Calculated properties

Formula; Symmetry; System; Method; Remark; Result
Co3Pd; Imm2; (100) surface, 3.9 Å film; PBEsol; -; "electronic DOS in a window of about ±0.2 eV centered on the Fermi energy 1.169 states/eV per atom; spin polarization around the Fermi energy -71.56 %; maximum local spin moment 1.996 μ_B"
LaCoSi; P4/nmm; (100) surface, 6.0 Å film; r2SCAN; -; electronic DOS in a window of about ±0.2 eV centered on the Fermi energy 0.847 states/eV per atom
(110)-oriented ordered Ta0.5Nb0.5Tc surface; Fm-3m; film thickness 9.0 Å; r2SCAN; -; electronic DOS in a window of about ±0.2 eV centered on the Fermi energy 0.716 states/eV per atom
(110)-oriented ordered W0.5Mo0.5Si2 surface; Cmme; film thickness 7.9 Å; PBE; -; electronic DOS in a window of about ±0.2 eV centered on the Fermi energy 0.454 states/eV per atom
(100)-oriented C54 titanium disilicide surface; Fddd; film thickness 6.0 Å; PBE; -; electronic DOS in a window of about ±0.2 eV centered on the Fermi energy 0.708 states/eV per atom
LiZn; Pm-3m; (110) surface, 8.6 Å film; PBE; -; electronic DOS in a window of about ±0.2 eV centered on the Fermi energy 0.481 states/eV per atom
Hg2PBr; R3m; sheet, 1 layer; PBE+D4; -; electronic DOS in a window of about ±0.2 eV centered on the Fermi energy 0.083 states/eV per atom
TaInS2; P-6m2; (11-20) surface, 8.3 Å film; PBEsol; doubtful; electronic DOS in a window of about ±0.2 eV centered on the Fermi energy 0.558 states/eV per atom
YNiAl; P-62m; (10-10) surface, 6.0 Å film; r2SCAN; -; electronic DOS in a window of about ±0.2 eV centered on the Fermi energy 0.789 states/eV per atom
BaCo2As2; I4/mmm; (101) surface, 3.7 Å film; WC; -; "electronic DOS in a window of about ±0.2 eV centered on the Fermi energy 0.993 states/eV per atom; spin polarization around the Fermi energy -57.63 %; maximum local spin moment 0.909 μ_B"
(100)-oriented PtPdGeSi surface; Pmn2_1; film thickness 7.2 Å; WC; -; electronic DOS in a window of about ±0.2 eV centered on the Fermi energy 0.389 states/eV per atom
B2 CoFe; Pm-3m; (110) surface, 15.8 Å film; PBE; -; "electronic DOS in a window of about ±0.2 eV centered on the Fermi energy 0.593 states/eV per atom; spin polarization around the Fermi energy -53.47 %; maximum local spin moment 2.916 μ_B"
(010)-oriented HFeSe2 surface; Pnnm; film thickness 5.9 Å; PBE; -; "electronic DOS in a window of about ±0.2 eV centered on the Fermi energy 0.768 states/eV per atom; spin polarization around the Fermi energy -48.57 %"
PdPtGe2; Pmn21; -; PBE; -; electronic DOS in a window of about ±0.2 eV centered on the Fermi energy 0.256 states/eV per atom
V5S4; I4/m; -; PBEsol; -; electronic DOS in a window of about ±0.2 eV centered on the Fermi energy 0.600 states/eV per atom
(111)-oriented W3Ni surface; Pm-3m; film thickness 8.9 Å; PBE; -; electronic DOS in a window of about ±0.2 eV centered on the Fermi energy 1.106 states/eV per atom
Cu (copper); -; film with its surfaces parallel to the (0001) planes, thickness ≈ 8 Å, Rh substituted for the outermost Cu; PBE; -; electronic DOS in a window of about ±0.2 eV centered on the Fermi energy 1.010 states/eV per atom
RuWN2; P3m1; (11-20) surface, 5.6 Å film; PBE; -; electronic DOS in a window of about ±0.2 eV centered on the Fermi energy 0.653 states/eV per atom
(010)-oriented ordered In0.5Ga0.5Sb surface; Cm; film thickness 11.6 Å; PBE; doubtful; electronic DOS in a window of about ±0.2 eV centered on the Fermi energy 0.372 states/eV per atom
Co4Cu; Immm; (001) surface, 18.2 Å film; LDA; -; "electronic DOS in a window of about ±0.2 eV centered on the Fermi energy 1.022 states/eV per atom; spin polarization around the Fermi energy -70.64 %; maximum local spin moment 1.792 μ_B"
IrPtSi2; P2_1/m; -; PBEsol; -; electronic DOS in a window of about ±0.2 eV centered on the Fermi energy 0.136 states/eV per atom
Ag; R-3m; -; PBE; -; "electronic DOS in a window of about ±0.2 eV centered on the Fermi energy 0.274 states/eV per atom; mean Fermi speed 12.99 10⁵ m/s"
(11-20)-oriented ordered Si0.5Sn0.5 surface; P6_3/mmc; film thickness 7.6 Å; WC; -; electronic DOS in a window of about ±0.2 eV centered on the Fermi energy 0.527 states/eV per atom
VWN2; Imm2; -; PBE; -; "electronic DOS in a window of about ±0.2 eV centered on the Fermi energy 0.526 states/eV per atom; mean Fermi speed 3.860 10⁵ m/s"